Calculated properties

[PBEsol on HSE06 geometries] α-quartz SiO2 (#154), O–O defect pair (O_{i}–O_{i}), charge +1, spin 1/2, about C2 symmetry, nucleus: Si with 4 O at 1.59 to 1.64 Å, 2.82 Å from the atom with the most spin, mean of 2 alike: net spin on the atom (in its Voronoi cell) = 0.002 electrons